DFT results

AlGe [Imm2, no. 44] was studied in r2SCAN, where its CIE 1976 lightness equals 73, its CIELAB a* equals 7, its b* equals 0.00 and its CIELAB chroma equals 7.
CuFePt2 [R-3m, no. 166] was studied in r2SCAN, where its CIE 1976 lightness equals 84, its CIELAB a* equals 1, its b* equals 4 and its CIELAB chroma equals 4.
Pd4Sn12Sr [Im-3, no. 204] was studied in r2SCAN, where its CIE 1976 lightness equals 85, its CIELAB a* equals -3, its b* equals 1 and its CIELAB chroma equals 3.
Within r2SCAN, BNi2Zn [C2/m, no. 12] is found to have a CIE 1976 lightness of 75, a CIELAB a* of 0.00, a b* of 2 and a CIELAB chroma of 2.
Within r2SCAN, Y2C2Se [C2/c] is found to have a CIE 1976 lightness of 68, a CIELAB a* of 7, a b* of 10 and a CIELAB chroma of 13.
ScNbFe2 [P4/mmm] was studied in r2SCAN, where its CIE 1976 lightness equals 78, its CIELAB a* equals 3, its b* equals -1 and its CIELAB chroma equals 3.
Within r2SCAN, MoRh6V [P-6m2, no. 187] is found to have a CIE 1976 lightness of 88, a CIELAB a* of -1, a b* of -2 and a CIELAB chroma of 2.
Within r2SCAN, B2Nb2Ni [Cmmm, no. 65] is found to have a CIE 1976 lightness of 77, a CIELAB a* of -1, a b* of 2 and a CIELAB chroma of 3.